H-transfer step from adsorbed CHOH to the Ru(0001) surface, CHOH* → COH* + H* | optB88-vdW//rev-vdW-DF2 (remark: not checked against measurements) | surface reaction energy ΔE, each adsorbate in its own cell -0.84 eV
the reaction Mo(CO)2(NO)* → Mo(CO)2* + NO* on Mo(111) | optB88-vdW//rev-vdW-DF2 (remark: this method puts whole depositions too far uphill) | surface reaction energy ΔE, each adsorbate in its own cell 0.05 eV